Rh12Ir3Cu in P4/mmm | DFT-r2SCAN | average atomic basin volume of rhodium from Bader analysis 13.6 Å3 | average atomic basin volume of iridium from Bader analysis 15.2 Å3 | average atomic basin volume of copper from Bader analysis 10.6 Å3